We ran r²SCAN+U+rVV10 on RbTlCo2Br6 [C2/c] and found that its V_zz(Co) is 1.17 ×10²¹ V/m², its EFG asymmetry (Co) is 0.54, its magnitude of C_Q(Co) is 11.8 MHz and its highest Co NQR frequency is 2.46 MHz.
We ran r²SCAN+rVV10 on Pt2VSe6 [P21/m] and found that its g(E_F) is 0.16 per eV per atom.